Simulation summary

Calculations on SiCl4 adsorbed on Rh(111) with r2SCAN+rVV10//rev-vdW-DF2 (remark: the same calculation in rev-vdW-DF2 missed its lab check on binding energies; the slab's lower magnetic state isn't used) yield a harmonic free energy of adsorption at 10 Pa (200 °C) of 0.38 eV, a harmonic free energy of adsorption at 10 Pa (300 °C) of 0.60 eV and a harmonic free energy of adsorption at 10 Pa (400 °C) of 0.83 eV.

With rev-vdW-DF2, we obtain for CH3CH2CH3* on TiSi2(131) (C54 phase, Si/Ti termination, cell with a < b < c) (remark: this method missed its lab check on binding energies) a harmonic free energy of adsorption at 10 Pa (200 °C) of 0.46 eV, a harmonic free energy of adsorption at 10 Pa (300 °C) of 0.69 eV and a harmonic free energy of adsorption at 10 Pa (400 °C) of 0.91 eV.

With r2SCAN+rVV10//rev-vdW-DF2, we obtain for SiF2 adsorbed on Ti5Si3(0001) exposing both Si and Ti atoms (remark: the same calculation in rev-vdW-DF2 missed its lab check on binding energies; run without spin, with rev-vdW-DF2's change with spin added; the program warned about an electronic state) a harmonic free energy of adsorption at 10 Pa (200 °C) of -1.71 eV, a harmonic free energy of adsorption at 10 Pa (300 °C) of -1.44 eV and a harmonic free energy of adsorption at 10 Pa (400 °C) of -1.18 eV.

With r2SCAN+rVV10//rev-vdW-DF2, we obtain for CH3CH(CH3)OH on the (110) surface of tungsten (remark: the same calculation in rev-vdW-DF2 missed its lab check on binding energies) a harmonic free energy of adsorption at 10 Pa (200 °C) of 0.02 eV, a harmonic free energy of adsorption at 10 Pa (300 °C) of 0.27 eV and a harmonic free energy of adsorption at 10 Pa (400 °C) of 0.51 eV.

With r2SCAN+rVV10//rev-vdW-DF2, we obtain for SiCl2 adsorbed on CoSi2(110) exposing both Co and Si atoms (remark: the same calculation in rev-vdW-DF2 missed its lab check on binding energies) a harmonic free energy of adsorption at 10 Pa (200 °C) of -1.31 eV, a harmonic free energy of adsorption at 10 Pa (300 °C) of -1.06 eV and a harmonic free energy of adsorption at 10 Pa (400 °C) of -0.81 eV.

With rev-vdW-DF2, we obtain for Hacac adsorbed on Mo(111) (Hacac: acetylacetone (enol)) (remark: this method missed its lab check on binding energies) a harmonic free energy of adsorption at 10 Pa (200 °C) of -1.06 eV, a harmonic free energy of adsorption at 10 Pa (300 °C) of -0.76 eV and a harmonic free energy of adsorption at 10 Pa (400 °C) of -0.45 eV.

Calculations on HCHO on the (0001) surface of ruthenium with rev-vdW-DF2 (remark: this method missed its lab check on binding energies) yield a harmonic free energy of adsorption at 10 Pa (200 °C) of -0.10 eV, a harmonic free energy of adsorption at 10 Pa (300 °C) of 0.16 eV and a harmonic free energy of adsorption at 10 Pa (400 °C) of 0.42 eV.

Calculations on CH3OH adsorbed on Ni/Si-terminated NiSi(111) with rev-vdW-DF2 (remark: this method missed its lab check on binding energies) yield a harmonic free energy of adsorption at 10 Pa (200 °C) of 0.38 eV, a harmonic free energy of adsorption at 10 Pa (300 °C) of 0.62 eV and a harmonic free energy of adsorption at 10 Pa (400 °C) of 0.86 eV.